{"compound": "Si(100)-(2×1), with one H on each dimer atom, after adding 2.5 HCl per nm²", "system": "one impact of a neutral 25 eV Ar atom, 0 K slab, normal-incidence trajectory whose line lies 0.89 Å from H 0.8 Å under the top and 0.40 Å from Si 2.1 Å under the top", "method": "r2SCAN meta-GGA", "remark": "not checked against measurements; a longer run might end differently; one trajectory, not a mean", "ΔE from the pre-impact slab and free projectile to the relaxed slab and everything that left it, at rest [eV]": 3.22}